When the aqueous cleavage of the Zr-N bond of ZrF3-NHZr(OH)3 (a cluster model of the oxidised surface of a nitride of Zr) by HF with H3O⁺ (3 further explicit waters, etchant at 1 mol/L, its parts already together, a path on which the metal first binds the new group) is calculated with LC-ωPBE-D3(BJ)/SMD//B3LYP-D4 (remark: this method missed its lab check; the metal has fewer neighbors than in many solids, so may react far more easily than its film; the metal may hold too few waters; ωB97M-V's barriers on metals are below measured ones; forms with a further bridge, which can be much lower, were left out), the free energy of activation ΔG_act (25 °C, max. rise from reactants or any prior minimum) is 53.9 kJ mol⁻¹ and the per-bond log10 TST rate (rate in s⁻¹) for 1 M preassociated etchant at T = 25 °C is 3.3.
We ran rev-vdW-DF2 on the band of the S-O stretch of O bonded to S (one mode per cell) at the reacting site after the step OH* + MeSO3H → O3SMe* + H2O on hydroxylated monoclinic HfO2(-111) with terminal and bridging OH densities of 2.3 and 2.3 nm⁻² respectively (A_cell = 1.3 nm²) (remark: the product may have lower forms) and found that its avg. bond length (stretching bonds) is 1.459 Å.
When the complex formed by Si-site Al and Si-site Sn in low quartz (SiO2) (charge 0, spin 1/2, about C1 symmetry, nucleus: O with 1 Al at 1.82 Å and 1 Sn at 1.98 Å, with the most spin) is calculated with HSE06 (remark: HSE06, which gave the structure, may spread the hole too far), the atomic p spin population ρ_p (PAW sphere) is 0.609 electrons.
We ran rev-vdW-DF2 on the reaction Rh(EtCp)(cod)* → Rh(EtCp)* + cod* on Rh(211) precovered with 11.2 H per nm² (1.78 nm² cell, cod: 1,5-cyclooctadiene) (remark: this method missed its lab check on clean surfaces' barriers; the barrier may be too high, as the path starts above the reactants' lowest state; a lower path, on which other bonds change too, may exist; DFT didn't follow the whole path) and found that its E_TS − E(gas-phase reactant) is -0.82 eV.
We ran optB86b-vdW on r2SCAN geometries on substitutional Zr in W in Pm-3n (most favorable crystallographically distinct site) (remark: not checked against measurements) and found that its dissolution energy of Zr, referenced to bulk Zr is 0.30 eV.
When the decomposition of AlCl3* to AlCl2* + Cl* over Al/Rh-terminated RhAl(110) in the presence of preadsorbed atomic fluorine (11.9 atoms/nm²) (lateral cell area: 1.01 nm²) is calculated with optB88-vdW//rev-vdW-DF2 (remark: the same calculation in rev-vdW-DF2 missed its lab check on clean surfaces' barriers; the surface itself rearranges; counts from the reactant's rearranged layer; may include a further rebuilding of the surface; it binds differently on the clean surface), the coverage-induced shift of the transition-state energy from its clean-surface value, both relative to the gas phase is 0.21 eV.
We ran transition-state theory on PBEsol with r2SCAN+rVV10's prefactor on a single Mg adatom at a close-packed step on vicinal Ag(100) (remark: the same calculation in r2SCAN+rVV10 missed its lab check on barriers) and found that its terrace diffusion hop rate per path at 25 °C is 1.1e+06 s⁻¹, its terrace diffusion hop rate per path at 100 °C is 2.4e+07 s⁻¹, its terrace diffusion hop rate per path at 250 °C is 7.9e+08 s⁻¹ and its terrace diffusion hop rate per path at 400 °C is 5.5e+09 s⁻¹.
When F on O's site next to Ge on Y's site in cubic Y2O3 in Ia-3 (charge +2, on the Y site with 6 O at 2.25 to 2.33 Å, atom: O with 1 Ge at 1.80 Å and 3 Y at 2.41 to 2.46 Å, 1.8 Å from the defect) is calculated with r²SCAN, the ground-state Bader charge of O is -1.40 e and the Δq_Bader(O) relative to the pristine bulk is 0.07 e.
We ran RPBE//rev-vdW-DF2 on the reaction cyclo[C(CH3)CH2CH2CH2CH2]* → cyclo[C(CH3)CH2CH2CH2CH]* + H* on Ir(100) and found that its E_a from the adsorbed reactant is 0.30 eV.
We ran TASK on r2SCAN geometries on wurtzite CdSe (P63mc) with In on 1.39% of the Cd sites (2.4×10²⁰ cm⁻³) (periodic array of neutral dopants, at the undoped r2SCAN+rVV10 lattice, no spin-orbit coupling) (remark: not checked against measurements) and found that its ΔE_VBM (doped minus undoped, host cores aligned) is -0.019 eV, its retained spectral weight at the valence band maximum (VBM) is 99 %, its atom-projected weight of In at the valence band edge E_V is 0.0 %, its dopant-induced CB edge shift (host-core reference) is -0.083 eV, its spectral weight retained by the conduction band edge is 96 % and its CBM weight on In is 3.8 %.
We ran r²SCAN on an O atom (bonded to 3 In; to 3 In and 1 Zn without the defect; 2.60 Å from the defect) at an O vacancy (charge +2; the missing O was bonded to 3 In and 1 Ga; nearest metals In at 2.2 Å, In at 2.3 Å, In at 2.5 Å, Ga at 2.6 Å and Ga at 3.1 Å) in amorphous In-Ga-Zn oxide (In:Ga:Zn = 2:1:3) (remark: such values missed their lab check; a learned potential made the glass) and found that its ¹⁷O quadrupole coupling constant (C_Q) is 4.67 MHz and its asymmetry parameter of the nuclear quadrupole interaction is 0.56.
When the complex formed by Ga-site Al and a Ga vacancy defect in InGaZnO4 in P2/m (ordered cations, spin moment of 1 μB in the 0 charge state and 0 μB in the -1 charge state) is calculated with HISS + one-dimensional multiphonon theory with HSE06 coupling (remark: one charge is never the lowest (negative U); from an extrapolated curve; other routes probably dominate; such values missed their lab check badly, and real capture can be far faster), the σ_p(T = 300 K) for direct multiphonon capture of a hole at a defect of charge -1 is 1.4e-16 cm².
We ran a mean-field microkinetic model on optB88-vdW//rev-vdW-DF2 (worse than guessing on published processes) on thermal ALD of Al3Ti on Al-terminated Al3Ti(110) from Ti(CH3)Cl3, then AlH3(N(CH3)3) (doses: 10 Pa for 2 s then 100 Pa for 10 s, with 5 s purges) (remark: this model missed its lab check; growth from the precursor alone may be false; the model has no sink for the precursor's carbon, so any that stays limits growth; saturation is unsure, as dense layers rebuild the surface; the cycles deposit an excess of the co-reactant's metal, off the film's composition, with solid AlN favoured; the amount may depend on the film's assumed reach; the co-reactant alone keeps depositing its own metal; the cycles swing, perhaps falsely, and their mean is taken) and found that its net Al GPC at 400 °C is 200000 atoms/nm² and its net Ti GPC at 400 °C is 3.6 atoms/nm².
When an O atom (bonded to 4 Zn; 3.96 Å from the defect) at an O vacancy (charge 0; the missing O was bonded to 4 Zn; nearest metals Zn at 1.2 Å, Zn at 1.5 Å, Zn at 2.6 Å, Zn at 3.0 Å and Zn at 3.0 Å) in amorphous ternary oxide containing indium and zinc in a mole ratio of 1 to 3 is calculated with HSE06 on r2SCAN geometries (remark: such values missed their lab check; a learned potential made the glass; it may ionize in a larger cell; includes a lasting rearrangement of the glass), the ¹⁷O quadrupole coupling constant (C_Q) is -1.69 MHz.
We ran HSE06 ΔSCF on an added F atom (bonded to 1 Al at 1.80 Å and 1 In at 2.12 Å with an angle of 128°; 0.8 Å into the amorphous In3GaZn2O8 from the interface) at an O vacancy with added 2 F (charge 0; 0.7 Å into the amorphous In3GaZn2O8 from the interface) in a stack of bilayer of a-Al2O3 on top of a-In3GaZn2O8 (remark: atoms' shifts narrowly missed their lab check; one small model of the interface) and found that its XPS binding energy of F 1s from the valence-band edge of amorphous In3GaZn2O8, with single-line calibration to experiment is 682.78 eV.
When interstitial O at the coincident interface between θ-phase CuAl2(001) with Al termination and WC-prototype TaN(0001) with N termination (one impurity atom per 1.08 nm², near-coincidence match of 3:15 surface cells, in-plane rotation 15°, misfit accommodated by straining TaN 0.1% and -3.7%) is calculated with RPBE (remark: the same calculation in r2SCAN missed its lab check; an idealized interface, with no sites tried inside the TaN; the fracture surfaces are metastable; the conductor would break within itself first), the ΔW_sep per solute atom (Rice-Wang), solute on the TaN fracture surface, negative for embrittlement is 0.80 eV.